Within r2SCAN+rVV10, F2 adsorbed on TiN(111), with a full layer of O in the places of the next N (coverage 1.08 per nm², intact) (remark: a lower site may have been missed; an idealized termination; at best metastable, as a reacted form is lower in r2SCAN+rVV10) is found to have a shortest nonbonded distance from adsorbate F to surface Ti of 3.17 Å and a largest change in F-F bond length on adsorption of 0.026 Å.

scission of surface-bound Hf(NH2)Cl2 into surface-bound HfCl2 and NH2 on the Hf/N termination of HfN(100) was studied in r2SCAN+rVV10//rev-vdW-DF2 (remark: the same calculation in rev-vdW-DF2 missed its lab check), where its activation barrier from the adsorbed reactant equals 1.03 eV.

the reactant complex of the gas-phase ligand exchange ScBr3 + SiH3N(CH3)2 → Sc(N(CH3)2)Br2 + SiH3Br (singlet) was studied in PW6B95-D3(BJ)//ωB97X-D3(BJ) (remark: not checked against measurements), where its enthalpy at 298 K relative to the separated reactants equals -152.5 kJ/mol.

The Co interstitial (Co_i) in m-HfO2 (total spin moment of 1 μB in the -2 charge state and 0 μB in the -3 charge state) was studied in r2SCAN meta-GGA (remark: one charge is never the lowest (negative U); may be a broken-symmetry spin state; such energies were too low in their lab check), where its vertical photoionization energy (electron release from charge -3) equals 1.19 eV.

A substitutional Au impurity at the Mg site (Au_Mg) in rocksalt MgO (μi = μi(pure element) for every species) was studied in HSE06 hybrid DFT (remark: not checked against measurements), where its formation energy with Fermi level at valence band top (charge -1) equals 11.77 eV.

A surface Mo atom (bonded to H and 10 Mo, and to Si of the adsorbate; 0.1 Å above the adsorbate-free surface's top heavy atom; one of 5 alike) beside reacted trisilylamine (split into H7NSi3 (on Mo) and 2 × H (on Mo)) on bare (110)-oriented molybdenum surface (0.89 nm⁻² coverage) was studied in r2SCAN+rVV10 (remark: other products may be lower), where its bond length Mo-H equals 1.92 Å, its shortest bond length Mo-Mo equals 2.67 Å, its longest bond length Mo-Mo equals 3.17 Å and its bond length Mo-Si (to the adsorbate) equals 2.56 Å.

the gas-phase reaction WF5(NCO) → WF5 + NCO was studied in a collision-limit estimate on PBE0-D3(BJ) (remark: not checked against measurements), where its log10 of an upper bound on the high-pressure rate constant in s⁻¹ (200 °C) equals -20.1, its log10 of an upper bound on the high-pressure rate constant in s⁻¹ (300 °C) equals -13.1 and its log10 of an upper bound on the high-pressure rate constant in s⁻¹ (400 °C) equals -8.2.

The reaction Cl* + SiMe3* → SiMe3Cl (ligand's removal by a reducing agent's fragment; following SiMe3Cl → SiMe3* + Cl*; the grafted Si is bonded to three Ru of the surface) on bare Ru(0001) (1.01 nm² cell) was studied in RPBE//r2SCAN+rVV10 (remark: not checked against measurements), where its reaction energy (to the separated products) equals 0.15 eV, its reaction energy (to the adsorbed products, before desorption) equals 0.49 eV and its desorption energy of the gaseous product equals -0.34 eV.

Within LAK on r2SCAN geometries, an O atom (bonded to 3 In; 3.31 Å from the defect) at interstitial H (charge -1; as H on metal; nearest metals Zn at 1.7 Å, Zn at 1.8 Å, In at 2.4 Å, In at 3.2 Å and Ga at 3.2 Å) in non-crystalline In–Ga–Zn oxide with [In]:[Ga]:[Zn] = 4:2:3 (remark: such values missed their lab check; a learned potential made the glass; usually not the lowest form at this charge; includes a lasting rearrangement of the glass) is found to have a quadrupole coupling C_Q of ¹⁷O of 5.16 MHz.

polar orthorhombic (Pca21) ZrO2 with Gd on 6.25% of the cation sites and compensating vacancies on 1.56% of the O sites ((111) film at 0% biaxial strain, one quasi-random Zr30Gd2O63 cell) was studied in DFT (PBEsol) (remark: not checked against measurements), where its lattice constant a equals 5.258 Å, its lattice constant b equals 5.075 Å and its lattice constant c equals 5.124 Å.

Within PBEsol on r2SCAN geometries, the γ-line for a rigid shift of 1/2[1-11] on the (110) plane of RuAl [Pm-3m] (remark: not checked against measurements) is found to have a unstable stacking fault energy (relaxed only along the normal) of 1110 mJ/m² and a fault energy after the whole slip (relaxed only along the normal) of 685 mJ/m².

Within DD-PBE0 on HSE06 geometries, the Co interstitial (Co_i) in wurtzite GaN [P6_3mc] (charge +1, spin 1, about C3v symmetry, nucleus: Co with 6 N at 2.13 to 2.41 Å and 6 Ga at 2.26 to 2.56 Å, part of the defect and with the most spin) is found to have a net spin on the atom (in its Voronoi cell) of 1.800 electrons.

Within HSE06 + a hydrogenic model with r2SCAN's band mass, a substitutional Zr impurity at the Bi site (Zr_Bi) in BiSbTe3 [P2/m] (atomically ordered alloy) (remark: an unsure finite-size correction; spin-orbit coupling matters here, and is left out; less sure for a partly filled d or f shell; this method missed its lab check) is found to have a transition level above valence band (+1/0) of 0.62 eV and a transition level below conduction band (+1/0) of 0.00 eV.

Within DFT-LDA, Hf0.5Zr0.5O2 with the monoclinic P21/c structure, Y acceptors on 6.25% of the cation sublattice, O-site vacancies (1.56%) providing charge compensation (epitaxially strained to the (001) plane of the polar phase at -3% biaxial strain, in its own lowest-energy orientation, single Hf15Zr15Y2O63 SQS) (remark: not checked against measurements) is found to have a mean static permittivity (at fixed strain) of 17.1, a static permittivity normal to the film (at fixed strain, with its long axis along the film's normal and its twofold axis in the film's plane) of 15.0, a mean optical permittivity of 5.10, a lowest principal static permittivity (at fixed strain) of 14.9, a middle principal static permittivity (at fixed strain) of 17.7 and a highest principal static permittivity (at fixed strain) of 18.8.

filled skutterudite LaRu4Sb12 (relaxed using the r2SCAN functional) was studied in LAK + Boltzmann transport with a constant mean free path (remark: not checked against measurements), where its transverse orbital magnetoresistance Δρ/ρ (averaged over three axes, with field times mean free path at 100 T nm) equals 2.0 %, its transverse orbital magnetoresistance Δρ/ρ (averaged over three axes, with field times mean free path at 1000 T nm) equals 61 %, its longitudinal orbital magnetoresistance Δρ/ρ (averaged over three axes, with field times mean free path at 100 T nm) equals 1.2 % and its longitudinal orbital magnetoresistance Δρ/ρ (averaged over three axes, with field times mean free path at 1000 T nm) equals 27 %.

Within PBEsol on HSE06 geometries, interstitial N in wurtzite AlN [P63mc] (charge -2, spin 1/2, about Cs symmetry, nucleus: Al with 4 N at 1.77 to 1.90 Å, 3.1 Å from the atom with the most spin) (remark: this charge is never the stable one) is found to have a net spin on the atom (in its Voronoi cell) of 0.010 electrons.

Within HSE06 hybrid DFT, O-site Cl in amorphous In-Ga mixed oxide ([In]:[Ga] = 2:1) (in place of an O atom that had two Ga neighbors at 1.86 and 1.94 Å and one In neighbor at 2.26 Å) (remark: a learned potential made the glass; not checked against measurements; one site in one model; includes a lasting rearrangement of the glass) is found to have a transition level below conduction band (+1/-1) of -1.12 eV.

the AlH(CH3)2Cl adsorbate on the Al/Co-terminated CoAl(110) facet was studied in RPBE//rev-vdW-DF2 (remark: the same calculation in rev-vdW-DF2 missed its lab check; some starts fell apart, so it may be short-lived), where its formation energy (against Al(s), CH4(g), HCl(g) and H2(g)) equals -0.53 eV.

Within HSE06-D3(BJ)//r2SCAN+rVV10, the bare (0001) surface of hexagonal La2O3 (1.20 nm² slab cell) is found to have a highest occupied level of the slab (relative to vacuum) of -6.37 eV and a lowest unoccupied level of the slab (relative to vacuum) of -0.98 eV.

Within rev-vdW-DF2//r2SCAN+rVV10, the reaction O-[C3H9Si]* + Ta(NMe2)5 → O-Ta(NMe2)4* + [C3H9Si]NMe2 (Ta(NMe2)5 = pentakis(dimethylamido)tantalum) at a full inhibitor layer of (dimethylamino)trimethylsilane (bound by SiMe3(NMe2) + H* → SiC3H9* + C2H7N; 0.7 per nm²) on amorphous SiO2 with a methylated surface, used as a model of SiOCH, having 2.8 Si-CH3 and 1.4 OH per square nanometer (in-plane cell area 1.45 nm²) (remark: not checked against measurements; a higher saddle may lie on the way; from a constrained structure, not a true saddle; one patch of a glass that a learned potential made; the slab may have a lower form) is found to have a transition-state energy (relative to the separated reactants) of 1.98 eV and an activation barrier (from the adsorbed state) of 2.68 eV.

Within HSE06 on r2SCAN geometries, the recoil ejection of Ge from the surface of p(2×2)-reconstructed clean Ge(100) with buckled dimers (kick 25° from the outward normal at a random open azimuth to the Ge atom, which has 3 Ge-Ge bonds to the surface and is outermost, 1.28 nm² cell at 0 K) (remark: the same calculation in r2SCAN missed its lab check on differences between elements' cohesive energies) is found to have a frozen-atom removal energy (to take neutral Ge far away with every atom frozen) of 5.24 eV.

Within r2SCAN+rVV10, the ligand transfer F* + HCOOH → HCOO* + HF, which hands HCOO to a top Ga atom (originally bonded to 3 F and 2 O) on fluorinated β-Ga2O3(010), θ(F) = 11.6 nm⁻² (1.37 nm² slab cell) (remark: this method missed its lab check on barriers; a lower path may exist; the barrier may be largely the molecule's release from another site; the saddle may be that of another motion; the surface is metastable, as it has a lower form) is found to have an activation barrier (from the adsorbed state) of 1.11 eV, a transition-state energy (relative to the separated reactants) of -0.57 eV and a reverse barrier (from the adsorbed products) of 1.11 eV.

Within r2SCAN+rVV10 + spin-orbit coupling, S_ad on free-standing puckered single-layer SnS (remark: one charge is never the lowest in HSE06 (negative U); such values missed their lab check) is found to have a transition level above valence band (-1/-2) of 1.54 eV, a transition level below conduction band (-1/-2) of 0.25 eV and a transition level relative to the vacuum level (-1/-2) of -3.42 eV.

The reaction O-H* + SiHCl3 → O-SiHCl2* + HCl on amorphous Al2O3 with 7.2 OH/nm² (in-plane cell area 1.11 nm²) was studied in HSE06-D3(BJ)//r2SCAN+rVV10 (remark: r2SCAN+rVV10 missed its lab check on barriers; includes a surface proton's move; one patch of a glass that a learned potential made; other bonds change too; the slab has a lower form), where its activation barrier (from the adsorbed state) equals 0.16 eV.

Within PBE0-D3(BJ)//ωB97X-D3(BJ), the gas-phase ion-pair formation e⁻ + SnH3(tBu) → SnH3⁻ + tBu⁺ + e⁻ (remark: not checked against measurements) is found to have a thermochemical threshold energy at 0 K of 7.25 eV.

Within r2SCAN meta-GGA, an O atom (bonded to 1 Ga and 2 Zn; 3.25 Å from the defect) at interstitial H (charge -1; as H on metal; nearest metals Zn at 1.7 Å, Zn at 2.1 Å, Ga at 2.5 Å, In at 3.2 Å and Zn at 3.4 Å) in non-crystalline In–Ga–Zn oxide with [In]:[Ga]:[Zn] = 1:3:2 (remark: such values missed their lab check; a learned potential made the glass; usually not the lowest form at this charge; the sign means little, as η is near 1) is found to have a quadrupole coupling C_Q of ¹⁷O of 3.39 MHz and a field-gradient asymmetry η of 0.98.

180° domain wall on (010) in ferroelectric orthorhombic Pca2_1 HfO2 with Sr substituted for Hf at the wall (unflipped tetragonal distortion, zero polar-layer shift across the wall, q = -2, defect at x = 0, y = 0, z = 0 of the nonpolar parent cell, areal density 1/(53 Å²) on the wall, wall migration with oxygen remaining in the same tetrahedral hole) was studied in r2SCAN+rVV10 (remark: not checked against measurements), where its barrier for the same area of wall without the defect equals 0.264 eV.

the reaction Rh(acac)3(g) + 9 H2O(g) → Rh(s) + 15 CO(g) + 39/2 H2(g) (acac: acetylacetonate) was studied in r2SCAN+rVV10//rev-vdW-DF2 (remark: this method missed its lab check, putting depositions too far uphill), where its electronic reaction energy equals 27.42 eV, its reaction free energy with each gas at 1 bar (200 °C) equals 6.77 eV, its reaction free energy with each gas at 1 bar (300 °C) equals 3.42 eV and its reaction free energy with each gas at 1 bar (400 °C) equals 0.06 eV.

Within r2SCAN on r2SCAN+rVV10 geometries, a free-standing (001) film of 6 cation layers cut from polar orthorhombic (Pca21) Hf0.5Zr0.5O2 (polar axis c, Hf and Zr in alternate planes, 1×2 cell, with 2 × (OH⁻ added on the positive face and H⁺ added on the negative face), doped with 2 N for O and 1 O vacancy per 53 Å² cell, dopants in the outermost cation layer at the polarization's negative face) (remark: not checked against measurements; includes a lasting rearrangement of the host; sensitive to the arrangement of H) is found to have a change on doping in the vacuum-level step (polarization's positive face minus polarization's negative face) of -1.05 eV.

Within DFT (PBEsol), a periodic stack of TiO2 and SiO2 (100) layers sharing one rutile lattice (m = 7 and n = 1 cation layers, stress σ = 0, SG P2/m, parent rutile basis) (remark: the same calculation in PBEsol on the r2SCAN+rVV10 structure missed its lab check) is found to have an optical permittivity along a of 6.66, an optical permittivity along b of 6.67 and an optical permittivity along c of 8.30.

The etch step (*Si)2SiF2 + H2O(g) → (*Si)SiF2(OH) + *SiH (H2O breaking the Si-Si back bond; once the site has reacted with 1 F2) on Si(100)-(2×1), with one F on each dimer atom (1.18 nm² cell) was studied in r2SCAN+rVV10, where its length of the new Si-O bond in the product equals 1.63 Å and its length of the new Si-H bond in the product equals 1.48 Å.

An O atom (bonded to 3 In and 1 Zn; to 2 In and 2 Zn without the defect; 3.59 Å from the defect) at an O vacancy (charge +2; the missing O was bonded to 3 In and 1 Zn; nearest metals In at 2.1 Å, In at 2.2 Å, Zn at 2.4 Å, In at 2.8 Å and Zn at 3.5 Å) in non-crystalline In–Ga–Zn oxide with [In]:[Ga]:[Zn] = 1:1:2 was studied in HSE06 on r2SCAN geometries (remark: such values missed their lab check; a learned potential made the glass; includes a lasting rearrangement of the glass), where its quadrupole coupling C_Q of ¹⁷O equals 2.25 MHz.